Computed values

LDA gives a Ge substitutional on As in InGaAsSb (space group P3m1) (1 in 9) an a-axis length of 4.255 Å, a unit-cell edge length c of 7.039 Å, an average distance from the dopant site to its 4 nearest neighbors of 2.525 Å and a relative change in volume per atom of -0.266 %.

LDA gives a (11-20) slab of InZr<sub>2</sub>C MAX phase (5.0 Å film) an electronic density of states near the Fermi level (within about 0.2 eV) of 0.769 states/eV per atom.

PBEsol gives HfMoN<sub>2</sub> (hafnium molybdenum nitride) (space group P-6m2) an electronic density of states near the Fermi level (within about 0.2 eV) of 0.280 states/eV per atom, an average v<sub>F</sub> of 2.327 10⁵ m/s, a G<sub>VRH</sub> of 194.9 GPa, a Hill Young's modulus E<sub>H</sub> of 484.2 GPa, a second-order elastic constant C<sub>11</sub> of 550.6 GPa and a second-order elastic constant C<sub>12</sub> of 181.7 GPa.

PBEsol+D3(BJ) gives ordered Mg<sub>0.5</sub>Zn<sub>0.5</sub>Cl<sub>2</sub> (space group P2/m) an electron band mass of 0.53 mₑ.

PBE predicts that the (110) surface of TaNbRu2 (space group P4/mmm) (8.5 Å film) (remark: doubtful: it includes the strain energy of another functional's geometry) has a surface energy γ of 2.48 J/m2.

PBEsol gives a sheet of SnBiSbTe4 an IP of 4.95 eV.

PBEsol predicts that a 2D sheet of CuC<sub>2</sub>N<sub>2</sub>S<sub>2</sub> (space group P-1) (2 layers) (remark: not the ground state; doubtful: the run may have ended in a false, metastable or unconverged electronic or spin state) has an electron work function of 5.75 eV.

SevenNet-l3i5 (machine-learned potential) predicts that HfNiSi<sub>2</sub> (hafnium nickel silicide) (space group Pmn2<sub>1</sub>) has a lowest optical phonon frequency at Γ (imaginary shown as negative) of 85.98 1/cm.

PBEsol predicts that a (0001) slab of hexagonal close-packed Rh (8.7 Å film) has an average nearest-neighbor distance of 2.648 Å, a slab thickness between the outermost nuclei of 6.440 Å and a shortest interatomic contact of 2.648 Å.

PBEsol gives HfZr<sub>2</sub>NbN<sub>4</sub> (hafnium zirconium niobium nitride) (space group P-6m2) an enthalpy of formation of -1.76 eV/atom.

PBE+D3(BJ) gives a sheet of Mo2SeS3 (space group Cm) (1 layer) an average nearest-neighbor distance of 2.421 Å, a vertical distance between the top and bottom atoms of 3.463 Å, an a-axis length of 6.362 Å and a lattice parameter b of 11.02 Å.

PBE+D3(BJ) predicts that a Cl substitutional on S (site 1 of 4) in ordered In<sub>0.25</sub>Ga<sub>0.75</sub>S (space group P3m1) (1 in 16) (remark: doubtful: the moment doesn't fit the electron count, so bands are partly filled on this k-mesh) has a total magnetization of the cell of 0.556 μ_B and a maximum atom-resolved spin moment of 0.068 μ_B.